DFT results

Q: What does DFT-r2SCAN give for NiCu3 (C2/m) (remark: doubtful)?
A: The degree of spin polarisation around E_F is -29.84 %.

Q: What does DFT-r2SCAN give for Pb2Fe2OS2F2 (I4/mmm) (at 4 GPa) (remark: doubtful: two programs disagree under PBEsol)?
A: The degree of spin polarisation around E_F is -99.00 %.

Q: What does DFT (LDA) give for Au2CrO2 (P-3m1) (+0.5% isotropic strain within the (0001) plane)?
A: The degree of spin polarisation around E_F is 87.41 % and the maximum local spin moment is 2.512 μB.

Task: estimate the DFT-PBEsol result for CeCo2P2 (I4/mmm).
Answer: degree of spin polarisation around E_F -9.56 % and maximum local spin moment 0.651 μB

Task: estimate the DFT-r2SCAN result for V2Zn5Fe (C222).
Answer: degree of spin polarisation around E_F 39.41 %

Task: estimate the DFT-HSE06 result for RhNi3 (I4/mmm) (on the lattice of CoNi3).
Answer: degree of spin polarisation around E_F -48.87 % and maximum local spin moment 1.045 μB

Task: estimate the DFT-HSE06 result for TiHg (P4/mmm).
Answer: degree of spin polarisation around E_F 20.44 % and maximum local spin moment 0.929 μB

Q: What does AM05 give for FeIr7 (Fm-3m) (remark: not the ground state)?
A: The degree of spin polarisation around E_F is 26.00 % and the maximum local spin moment is 2.711 μB.

Task: estimate the BLYP result for Sr8CoIrAu2 (I4/mmm) (remark: doubtful).
Answer: degree of spin polarisation around E_F -43.40 % and maximum local spin moment 0.726 μB

Task: estimate the DFT (LDA) result for Mn4Pd3Pt (P4/mmm) (remark: not the ground state; doubtful).
Answer: degree of spin polarisation around E_F -46.77 %

Task: estimate the DFT-PBEsol result for Co2PtNiAl2 (P-4m2) (remark: doubtful).
Answer: degree of spin polarisation around E_F -50.34 % and maximum local spin moment 0.985 μB

Task: estimate the BLYP result for Sc3CoIn2 (P4/mmm) (remark: doubtful: the run may have ended in a false, metastable or unconverged electronic or spin state).
Answer: degree of spin polarisation around E_F -0.01 % and maximum local spin moment 0.749 μB

Q: What does rSCAN give for RuCd2 (P4/mmm) (remark: doubtful)?
A: The degree of spin polarisation around E_F is 34.13 %.

Task: estimate the HSEsol result for ZrPdNiGa (F-43m) (in the unit cell of ZrPdNiSn).
Answer: degree of spin polarisation around E_F -0.61 % and maximum local spin moment 0.260 μB

Task: estimate the HSEsol result for ordered EuFe2As0.5P1.5 (Amm2).
Answer: degree of spin polarisation around E_F 16.03 % and maximum local spin moment 6.918 μB

Q: What does DFT-HSE06 give for Ni7Cu (Fm-3m) (in the unit cell of Pd7Cu)?
A: The degree of spin polarisation around E_F is -0.16 % and the maximum local spin moment is 0.894 μB.